Relaxed structures from a DFT study of Cl substituting for Al at the Σ5 (210)[001] symmetric tilt grain boundary in CsCl-type RuAl

They can include metastable forms and reference structures, such as a clean host or a free molecule. Learned potentials proposed many of the starting structures, and made any amorphous part.

A bicrystal and its third vector (Al101ClRu102), relaxed in r2SCAN:
204
Lattice="8.9491 0 0 0 13.3405 0.01 0 0.0173 23.119" pbc="T T T"
Al 1.492 8.789 0.238
Al 4.476 8.79 0.236
Al 7.457 8.79 0.236
Ru 0 10.863 0.21
Ru 2.983 10.864 0.21
Ru 5.966 10.864 0.204
Al 1.492 2.017 0.325
Al 4.474 2.017 0.325
Al 7.458 2.017 0.325
Ru -0.001 4.006 0.521
Ru 2.984 4.006 0.521
Ru 5.966 4.006 0.522
Al 1.492 5.799 1.626
Al 4.475 5.799 1.627
Al 7.458 5.799 1.627
Al 1.492 12.47 1.628
Al 4.475 12.47 1.626
Al 7.458 12.47 1.626
Ru 0 7.882 1.979
Ru 2.983 7.882 1.979
Ru 5.966 7.88 1.978
Ru 0 1.175 2.053
Ru 2.983 1.175 2.053
Ru 5.966 1.175 2.051
Al 1.492 3.219 2.718
Al 4.473 3.218 2.721
Al 7.459 3.218 2.721
Al 1.492 9.872 2.725
Al 4.473 9.871 2.721
Al 7.459 9.871 2.721
Ru 0.001 5.164 3.467
Ru 2.982 5.164 3.467
Ru 5.966 5.164 3.468
Ru 2.985 11.81 3.455
Ru 5.966 11.805 3.451
Ru 8.948 11.81 3.455
Al 1.492 7.203 4.048
Al 4.474 7.201 4.05
Al 7.459 7.201 4.05
Al 1.492 0.497 4.098
Al 4.479 0.5 4.093
Al 7.454 0.5 4.093
Ru 0.002 2.488 4.719
Ru 2.981 2.488 4.719
Ru 5.966 2.494 4.716
Ru 2.985 9.169 4.707
Ru 5.966 9.169 4.703
Ru 8.948 9.169 4.707
Al 1.492 4.45 5.466
Al 4.47 4.454 5.462
Al 7.463 4.454 5.462
Al 1.492 11.109 5.486
Al 4.479 11.116 5.498
Al 7.454 11.116 5.498
Ru 0.005 6.502 6.046
Ru 2.979 6.502 6.046
Ru 5.966 6.503 6.041
Ru 2.99 13.145 6.083
Ru 5.966 13.142 6.079
Ru 8.942 13.145 6.083
Al 1.492 1.813 6.724
Al 4.473 1.823 6.711
Al 7.46 1.823 6.711
Al 1.492 8.497 6.683
Al 4.478 8.492 6.675
Al 7.455 8.492 6.675
Ru 2.985 3.772 7.471
Ru 5.966 3.805 7.46
Ru 8.947 3.772 7.471
Ru 2.998 10.397 7.527
Ru 5.966 10.401 7.528
Ru 8.934 10.397 7.527
Al 1.492 12.397 7.918
Al 1.492 5.816 7.965
Al 4.466 5.827 7.952
Al 7.467 5.827 7.952
Al 4.482 12.498 8.031
Al 7.451 12.498 8.031
Ru 5.966 1.203 8.732
Ru 0 7.803 8.782
Ru 2.983 7.803 8.783
Ru 5.967 7.802 8.772
Ru 0.043 1.177 8.861
Ru 2.94 1.177 8.861
Al 4.463 3.118 9.512
Al 7.47 3.118 9.512
Al 1.492 3.179 9.547
Al 1.492 9.737 9.638
Al 4.476 9.717 9.669
Al 7.456 9.717 9.669
Ru 5.966 5.221 9.932
Ru 2.996 5.24 9.956
Ru 8.936 5.24 9.956
Ru 5.966 11.827 10.036
Ru 0.009 11.877 10.045
Ru 2.974 11.876 10.045
Cl 1.492 0.293 10.387
Al 4.571 0.566 10.641
Al 7.362 0.566 10.641
Ru 1.491 7.225 10.773
Ru 4.491 7.213 10.775
Ru 7.442 7.213 10.775
Ru 5.966 2.505 11.762
Al 1.492 4.708 11.814
Al 4.51 4.663 11.818
Al 7.423 4.663 11.818
Ru 3.011 2.705 11.932
Ru 8.922 2.704 11.932
Al 1.492 11.275 11.922
Al 4.468 11.345 11.884
Al 7.464 11.345 11.884
Ru 2.993 9.343 12.098
Ru 8.939 9.343 12.099
Ru 5.966 9.364 12.094
Al 1.492 0.918 13.081
Al 4.447 0.93 13.2
Al 7.486 0.93 13.2
Al 1.492 7.567 13.197
Al 4.484 7.57 13.196
Al 7.449 7.57 13.196
Ru 2.995 5.516 13.578
Ru 5.966 5.51 13.601
Ru 8.938 5.516 13.578
Ru 0.004 12.209 13.603
Ru 2.979 12.209 13.603
Ru 5.966 12.22 13.598
Al 1.492 3.5 14.222
Al 4.455 3.499 14.262
Al 7.478 3.499 14.262
Al 1.492 10.151 14.306
Al 4.476 10.164 14.282
Al 7.456 10.164 14.282
Ru 0.021 1.572 15.016
Ru 2.963 1.572 15.016
Ru 5.966 1.577 15.022
Ru 2.988 8.211 15.031
Ru 5.966 8.218 15.038
Ru 8.945 8.211 15.031
Al 1.492 6.179 15.625
Al 4.469 6.177 15.64
Al 7.463 6.177 15.64
Al 1.492 12.883 15.646
Al 4.471 12.887 15.649
Al 7.462 12.887 15.649
Ru 0.009 4.197 16.274
Ru 2.975 4.197 16.274
Ru 5.966 4.194 16.27
Ru 2.986 10.892 16.277
Ru 5.966 10.893 16.268
Ru 8.947 10.892 16.277
Al 1.492 8.915 17.011
Al 4.472 8.916 17.015
Al 7.46 8.916 17.015
Al 1.492 2.256 17.082
Al 4.467 2.259 17.071
Al 7.466 2.259 17.072
Ru 0.001 0.235 17.638
Ru 2.983 0.235 17.638
Ru 5.966 0.241 17.635
Ru 0.002 6.862 17.62
Ru 2.981 6.862 17.62
Ru 5.966 6.863 17.621
Al 1.492 4.87 18.264
Al 4.474 4.868 18.256
Al 7.458 4.868 18.256
Al 1.492 11.551 18.267
Al 4.478 11.553 18.266
Al 7.455 11.553 18.266
Ru 0.001 9.571 19.003
Ru 2.982 9.571 19.003
Ru 5.966 9.569 19.003
Ru -0.001 2.969 19.113
Ru 2.984 2.968 19.113
Ru 5.966 2.968 19.111
Al 1.492 7.544 19.534
Al 4.472 7.544 19.531
Al 7.46 7.544 19.531
Al 1.492 0.886 19.6
Al 4.474 0.886 19.599
Al 7.458 0.886 19.599
Ru 0.001 12.203 20.29
Ru 2.983 12.203 20.29
Ru 5.966 12.204 20.288
Ru 2.984 5.578 20.371
Ru 5.966 5.58 20.366
Ru 8.948 5.578 20.371
Al 1.492 10.289 21.026
Al 4.474 10.29 21.024
Al 7.458 10.29 21.024
Al 1.492 3.657 21.249
Al 4.477 3.657 21.247
Al 7.456 3.657 21.247
Ru 0 8.192 21.509
Ru 2.984 8.192 21.509
Ru 5.966 8.193 21.505
Ru 0 1.529 21.611
Ru 2.983 1.529 21.611
Ru 5.966 1.528 21.611
Al 1.492 12.822 22.154
Al 4.474 12.822 22.153
Al 7.458 12.822 22.153
Ru 1.492 6.222 22.348
Ru 4.479 6.224 22.347
Ru 7.453 6.224 22.347

A bicrystal and its third vector (Al33ClRu34), relaxed in r2SCAN:
68
Lattice="2.983 0 0 0 13.3405 0.0161 -0.0001 0.0279 23.2038" pbc="T T T"
Al 1.493 8.773 0.24
Ru 0.001 10.85 0.219
Al 1.493 2.016 0.324
Ru 0.001 4.005 0.524
Al 1.493 5.798 1.628
Al 1.493 12.467 1.626
Ru 0.001 1.174 2.049
Ru 0.001 7.875 1.987
Al 1.493 3.212 2.725
Al 1.493 9.871 2.72
Ru 0.001 5.157 3.466
Ru 0.001 11.81 3.453
Al 1.493 0.5 4.087
Al 1.493 7.186 4.062
Ru 0.001 2.486 4.723
Ru 0.001 9.157 4.701
Al 1.493 4.445 5.466
Al 1.493 11.098 5.478
Ru 0.001 6.481 6.06
Ru 0.001 13.143 6.076
Al 1.493 1.822 6.713
Al 1.493 8.466 6.66
Ru 0.001 3.775 7.479
Ru 0.001 10.36 7.521
Al 1.493 12.393 7.93
Al 1.493 5.823 7.981
Ru 0.001 1.147 8.835
Ru 0.001 7.823 8.784
Al 1.493 3.223 9.516
Al 1.493 9.765 9.684
Ru 0.001 5.285 9.99
Ru 0.001 11.887 10.007
Cl 1.493 0.474 10.587
Ru 1.493 7.293 10.798
Al 1.492 4.783 11.879
Al 1.492 11.358 11.968
Ru 0.001 2.819 12.156
Ru 0.001 9.381 12.166
Al 1.492 0.923 13.211
Al 1.492 7.591 13.257
Ru 0.001 5.555 13.685
Ru 0.001 12.214 13.729
Al 1.492 3.512 14.296
Al 1.492 10.167 14.369
Ru 0.001 1.58 15.095
Ru 0.001 8.228 15.109
Al 1.492 6.197 15.716
Al 1.492 12.911 15.751
Ru 0.001 4.202 16.346
Ru 0.001 10.9 16.371
Al 1.492 2.261 17.145
Al 1.492 8.923 17.093
Ru 0.001 0.246 17.732
Ru 0.001 6.871 17.701
Al 1.492 4.876 18.333
Al 1.492 11.558 18.36
Ru 0.001 9.575 19.086
Ru 0.001 2.976 19.185
Al 1.492 7.551 19.616
Al 1.492 0.898 19.691
Ru 0.001 5.583 20.445
Ru 0.001 12.21 20.38
Al 1.492 10.293 21.11
Al 1.492 3.658 21.318
Ru 0.001 8.196 21.597
Ru 0.001 1.537 21.7
Al 1.492 12.829 22.242
Ru 1.492 6.218 22.425
